{"formula": "otherwise clean Ge (001)-2×1 surface with −1.5% in-plane lattice strain", "case": "reaction SiH2* → SiH* + H* (decomposition of an adsorbed fragment; the group's H moves to a surface Ge atom that is two bonds from its site) bridging the two atoms of one dimer (Ge and Ge), periodic surface cell, 2.48 nm²", "xc": "r2SCAN+rVV10", "H-Ge bond length of the newly formed bond in the product [Å]": 1.54}
{"formula": "(001)-(2×1) surface of Si with a Ge surface layer one atom thick, clean away from the reaction site", "case": "reaction PH* → P* + H* (decomposition of an adsorbed fragment; the group's H moves to a surface Ge atom that is two bonds from its site) bridging the two atoms of one dimer (Ge and Ge), periodic surface cell, 2.36 nm²", "xc": "r2SCAN+rVV10", "H-Ge bond length of the newly formed bond in the product [Å]": 1.54}